First-principles data

Se8TaTiZr2 (space group C2/m), ε_biax = +1.5% in the (100) plane by RPBE (remark: doubtful: the average over energy may be far from the value at the Fermi level itself, and can even change the other way) → N(E) within ~0.4 eV of E_F 0.349 states/eV per atom
NbPS10Ta2 (space group Pmm2) by DFT-PBE (remark: doubtful: the cell's symmetry or starting geometry may have kept it from a lower structure) → N(E) within ~0.4 eV of E_F 0.422 states/eV per atom
InRuSn4 (space group I4/mcm) by DFT-PBE → N(E) within ~0.4 eV of E_F 0.520 states/eV per atom, G_H 20.59 GPa, E_VRH 55.85 GPa, elastic stiffness coefficient c11 109.0 GPa, elastic stiffness coefficient c12 36.30 GPa, elastic stiffness coefficient c13 46.07 GPa
B4LaNi3O12 (space group R32) by DFT (LDA) → N(E) within ~0.4 eV of E_F 0.311 states/eV per atom, spin polarization P close to the Fermi level 72.17 %, largest atomic spin magnetic moment 0.800 μB
NbS7SeW3 (space group Cm) by PBE+D3(BJ) → N(E) within ~0.4 eV of E_F 0.236 states/eV per atom
Cu7In4Pd (space group P-3m1), uniaxially strained by +1% along [11-20] by DFT-PBEsol → N(E) within ~0.4 eV of E_F 0.233 states/eV per atom, strain energy per atom 0.213 meV/atom, uniaxial stress σ (positive in tension) 0.616 GPa
CHf2N2Zr (space group C2/m), atomic ordering with C2/m symmetry by r2SCAN+rVV10 → N(E) within ~0.4 eV of E_F 0.233 states/eV per atom
Chevrel-phase LiMo6Se8 (space group R-3), ε_biax = -3% in the (0001) plane by DFT-PBEsol → N(E) within ~0.4 eV of E_F 0.512 states/eV per atom, strain energy per atom 11.03 meV/atom, average in-plane stress (σ_xx + σ_yy)/2 (tensile > 0) -3.065 GPa
Mo3ReS8 (space group Pmm2), -1.6% biaxial strain in the (010) plane by GFN1-xTB (tight binding) (remark: doubtful: it relaxed to a cell whose proportions differ from the given one's by over 8%) → N(E) within ~0.4 eV of E_F 0.260 states/eV per atom, strain energy per atom 5.277 meV/atom, average in-plane stress (σ_xx + σ_yy)/2 (tensile > 0) -2.955 GPa
CoPt6Si (space group P4/mmm) by DFT (LDA) → N(E) within ~0.4 eV of E_F 1.085 states/eV per atom, largest atomic spin magnetic moment 1.947 μB
Bi3La5 (space group P63/mcm) by DFT (r2SCAN) → N(E) within ~0.4 eV of E_F 0.929 states/eV per atom
Ge2Ir3Ni5Si6 (space group Pm), ε_biax = +2% in the (001) plane by DFT-PBEsol → N(E) within ~0.4 eV of E_F 0.317 states/eV per atom
FeMnNaO4 (space group Imma), uniaxially strained by +0.75% along [001] by DFT-PBE → N(E) within ~0.4 eV of E_F 0.359 states/eV per atom, spin polarization P close to the Fermi level -9.88 %, largest atomic spin magnetic moment 3.824 μB, strain energy per atom 0.173 meV/atom, uniaxial stress σ (positive in tension) 0.507 GPa
N4Nb3Ta (space group P-6m2) by DFT-PBEsol → N(E) within ~0.4 eV of E_F 0.110 states/eV per atom, ΔE relative to the Fmm2 configuration -0.646 meV/atom
Ir4Nb3Si4W (space group Pm) by DFT-PBEsol (remark: doubtful: the average over energy may be far from the value at the Fermi level itself, and can even change the other way) → N(E) within ~0.4 eV of E_F 0.457 states/eV per atom
Se8Sn3Ta (space group P2/m), ε_biax = +0.5% in the (010) plane by DFT (LDA) → N(E) within ~0.4 eV of E_F 0.237 states/eV per atom
Co8Ta3Ti (space group P3m1) by DFT (LDA) → N(E) within ~0.4 eV of E_F 1.383 states/eV per atom
TaSi7C4Ge4 (space group P3m1) by DFT-PBE → N(E) within ~0.4 eV of E_F 0.277 states/eV per atom
Mo2N6TaW3 (space group P3m1), (0001)-plane biaxial strain: +1.6%, cell clamped out of plane by SCAN → N(E) within ~0.4 eV of E_F 0.509 states/eV per atom
CuSn3Zr5 (space group P63/mcm), uniaxially strained by +1.5% along [0001] by DFT (r2SCAN) → N(E) within ~0.4 eV of E_F 0.755 states/eV per atom, strain energy per atom 2.620 meV/atom, uniaxial stress σ (positive in tension) 2.713 GPa
O9Ru2SnSr3 (space group Cmmm), ε_biax = +0.75% in the (001) plane by DFT-PBEsol → N(E) within ~0.4 eV of E_F 0.367 states/eV per atom, spin polarization P close to the Fermi level -12.05 %, largest atomic spin magnetic moment 1.309 μB
TiWAlC (space group P-3m1) by WC → N(E) within ~0.4 eV of E_F 0.369 states/eV per atom
HfIrO8Ru2 (space group Pmmm), (100)-plane biaxial strain: +4.5%, cell clamped out of plane by DFT-PBEsol → N(E) within ~0.4 eV of E_F 0.659 states/eV per atom
W3VS7Se (space group P3m1) by DFT (r2SCAN) → N(E) within ~0.4 eV of E_F 0.110 states/eV per atom, spin polarization P close to the Fermi level -45.14 %, largest atomic spin magnetic moment 0.997 μB